crystal & symmetry & system & method & calculated bandgap energy [eV] \\
\hline
KBa2SbO5 & Immm & - & evGW@r2SCAN & 5.0 \\
ZrVBr6 & P-31m & - & r2SCAN+D3(BJ) & 1.2 \\
MgCdSTe & R3m & +2% biaxial strain in the (0001) plane & DD-r2SCANH & 2.2 \\
Hf3Ru3BP2 & P-62m & - & PBEsol+DMFT & 0.0 \\